First-principles data

Formula, System, Functional, Remark, Isotropic hyperfine coupling to arsenic-75 [MHz], ⁷⁵As anisotropic HFCC (A∥ − A_iso)/2 [MHz]
ZB gallium monoarsenide, "Si replacing Ga adjacent to a vacant As site (SiGa–VAs), charge +1, spin 1/2, about Cs symmetry, nucleus: As with 4 Ga at 2.45 to 2.46 Å, 6.18 Å from the atom with the most spin, mean of 2 alike", DD-PBE0 on HSE06 geometries, this charge is never the stable one; the isotropic part lacks core polarization, 27.4, 5.66